First-principles data

NpOCl4 (I4/m), absolute temperature 300 K by r2SCAN+rVV10 -> percentage ratio of third-order to harmonic forces under classical thermal sampling 19, percent 4-phonon contribution to τ⁻¹ of heat-carrying phonons 23, percentage of lattice thermal conductivity from wave-like tunnelling 4
Ba4CaCu3O9 (Pm-3n), at 300 K by r2SCAN -> percentage ratio of third-order to harmonic forces under classical thermal sampling 19, percent 4-phonon contribution to τ⁻¹ of heat-carrying phonons 10, percentage of lattice thermal conductivity from wave-like tunnelling 26
GaAl3O6 (R-3), absolute temperature 600 K by r2SCAN -> percentage ratio of third-order to harmonic forces under classical thermal sampling 16, percent 4-phonon contribution to τ⁻¹ of heat-carrying phonons 6, percentage of lattice thermal conductivity from wave-like tunnelling 15
Ba2Ca2P2O (I4/mmm), at 600 K by r2SCAN+rVV10 -> percentage ratio of third-order to harmonic forces under classical thermal sampling 22, percent 4-phonon contribution to τ⁻¹ of heat-carrying phonons 16, percentage of lattice thermal conductivity from wave-like tunnelling 9
Mg2CoTa2O8 (C2/c), absolute temperature 300 K by r2SCAN+U -> percentage ratio of third-order to harmonic forces under classical thermal sampling 15, percent 4-phonon contribution to τ⁻¹ of heat-carrying phonons 5, percentage of lattice thermal conductivity from wave-like tunnelling 11
CaSnI4 (C2/m), at 300 K by r2SCAN+rVV10 -> percentage ratio of third-order to harmonic forces under classical thermal sampling 28, percent 4-phonon contribution to τ⁻¹ of heat-carrying phonons 16, percentage of lattice thermal conductivity from wave-like tunnelling 6
Nb3SeBr7 (P3m1), absolute temperature 300 K by r2SCAN+rVV10 -> percentage ratio of third-order to harmonic forces under classical thermal sampling 15, percent 4-phonon contribution to τ⁻¹ of heat-carrying phonons 4, percentage of lattice thermal conductivity from wave-like tunnelling 2
YMgScS4 (Imma), absolute temperature 600 K by r2SCAN -> percentage ratio of third-order to harmonic forces under classical thermal sampling 27, percent 4-phonon contribution to τ⁻¹ of heat-carrying phonons 11, percentage of lattice thermal conductivity from wave-like tunnelling 9
half-Heusler ScPdBi, absolute temperature 600 K by r2SCAN -> percentage ratio of third-order to harmonic forces under classical thermal sampling 25, percent 4-phonon contribution to τ⁻¹ of heat-carrying phonons 10, percentage of lattice thermal conductivity from wave-like tunnelling 1
TlGdSe2 (R-3m), absolute temperature 600 K by r2SCAN+rVV10 -> percentage ratio of third-order to harmonic forces under classical thermal sampling 30, percent 4-phonon contribution to τ⁻¹ of heat-carrying phonons 28, percentage of lattice thermal conductivity from wave-like tunnelling 13
La2Te4SeS (Amm2), absolute temperature 600 K by r2SCAN+rVV10 -> percentage ratio of third-order to harmonic forces under classical thermal sampling 26, percent 4-phonon contribution to τ⁻¹ of heat-carrying phonons 19, percentage of lattice thermal conductivity from wave-like tunnelling 12
BaSrMnSe3 (Pnma), absolute temperature 300 K by r2SCAN+rVV10 -> percentage ratio of third-order to harmonic forces under classical thermal sampling 21, percent 4-phonon contribution to τ⁻¹ of heat-carrying phonons 10, percentage of lattice thermal conductivity from wave-like tunnelling 11
Ag2Zn2TeO6 (C2/m), absolute temperature 300 K by r2SCAN -> percentage ratio of third-order to harmonic forces under classical thermal sampling 16, percent 4-phonon contribution to τ⁻¹ of heat-carrying phonons 17, percentage of lattice thermal conductivity from wave-like tunnelling 6
CsPrZnTe3 (Cmcm), at 300 K by r2SCAN+rVV10 -> percentage ratio of third-order to harmonic forces under classical thermal sampling 23, percent 4-phonon contribution to τ⁻¹ of heat-carrying phonons 12, percentage of lattice thermal conductivity from wave-like tunnelling 10
HgCdSe2 (P-4m2), at 300 K by r2SCAN+rVV10 -> percentage ratio of third-order to harmonic forces under classical thermal sampling 25, percent 4-phonon contribution to τ⁻¹ of heat-carrying phonons 49, percentage of lattice thermal conductivity from wave-like tunnelling 11
MAX-phase Zr2InN, absolute temperature 600 K by r2SCAN -> percentage ratio of third-order to harmonic forces under classical thermal sampling 19, percent 4-phonon contribution to τ⁻¹ of heat-carrying phonons 11, percentage of lattice thermal conductivity from wave-like tunnelling 1